DFT results

Task: estimate the r2SCAN+rVV10 result for Ra2MgCl6 (P21/c).
Answer: zz component of the Ra electric-field-gradient tensor in its principal axis system 9.20 ×10²¹ V/m², Ra-site field-gradient asymmetry parameter 0.65, zz component of the Mg electric-field-gradient tensor in its principal axis system -0.069 ×10²¹ V/m², Mg-site field-gradient asymmetry parameter 0.94, magnitude of the Mg quadrupole coupling constant 0.333 MHz and highest-frequency Mg NQR line 0.089 MHz

Task: estimate the r2SCAN result for Fe3Ge2 (R-3m).
Answer: ρλ along the worst axis 51.3 ×10⁻¹⁶ Ω m²

Task: estimate the r2SCAN result for HfCo5B2 (Immm).
Answer: net magnetization 0.7 μB per atom

Q: What does r2SCAN+U shifted to the HSE06 gap give for Sr3HfV2O9 (C2)?
A: The 589 nm refractive index along an indicatrix axis inclined at 25° to a is 2.27, the index of refraction for b-polarized light (589 nm) is 2.34 and the refractive index at 589 nm at 26° to the c axis is 2.37.

Q: What does r2SCAN give for Y3Cu6Sn5 (Immm)?
A: The ⟨ε2^inter⟩ (800–2500 nm) is 33.

Q: What does r2SCAN give for BaZn2AlSn (I4mm)?
A: The mean atomic volume is 24 A^3/atom.

Q: What does r2SCAN give for LiDySn (P63mc)?
A: The average Li Bader charge is 0.84 e, the average Dy Bader charge is 1.44 e and the average Sn Bader charge is -2.28 e.

Task: estimate the r2SCAN result for Sc6PSe5 (C2/m).
Answer: mean atomic volume 20 A^3/atom

Q: What does r2SCAN give for HfTa3V8 (P3m1)?
A: The ⟨ε2^inter⟩ (800–2500 nm) is 51.

Task: estimate the r2SCAN+U result for Sr2CoCmO6 (P-1).
Answer: maximum integrated spin magnetization within an atomic sphere 5.15 μB

Q: What does r2SCAN give for Remeika phase Yb3Co4Ge13?
A: The zz component of the Co electric-field-gradient tensor in its principal axis system is 2.60 ×10²¹ V/m², the Co-site field-gradient asymmetry parameter is 0.00, the magnitude of the Co quadrupole coupling constant is 26.4 MHz and the highest-frequency Co NQR line is 5.65 MHz.

Task: estimate the r2SCAN result for the 121Sb Mössbauer effect in Zr4SbN2S (P-6m2).
Answer: δIS (Sb, rel. to InSb) 0.88 mm/s, signed quadrupole coupling constant (QCC) of Sb 5.39 mm/s, zz component of the Sb electric-field-gradient tensor in its principal axis system -12.3 ×10²¹ V/m² and Sb-site field-gradient asymmetry parameter 0.00